We ran r2SCAN (Freysoldt) on defect complex of a threefold-coordinated vacancy with adjacent titanium and scandium impurities in HfO₂ at Δμ(O) = −3 eV and found that its depth of the first electron is 1.61 eV, its relaxation energy of the first electron is 0.996 eV and its binding energy is 1.36 eV.